Q: What does PET-OMat-S (machine-learned potential) give for TiSiC2 (space group P-4m2)?
A: The volume per atom is 12.0 Å^3/atom.